rhombohedral PdF4 (palladium tetrafluoride) in R-3; r²SCAN; heat of formation -1.32 eV/atom